Simulation summary

formula & symmetry & method & remark & highest-frequency Γ mode without LO–TO splitting [cm⁻¹] \\
\hline
tetragonal CrMn$_2$Si & P4/mmm & r²SCAN & without LO-TO splitting & 413 \\
hexagonal Ta$_2$CoAl$_3$ & P6$_3$/mmc & PBEsol & without LO-TO splitting & 548 \\
FeCoNi3 & R3m & MEAM (force field) & without LO-TO splitting & 291 \\
tetragonal Ta$_3$Mo$_5$ & I4mm & PBEsol & without LO-TO splitting & 263 \\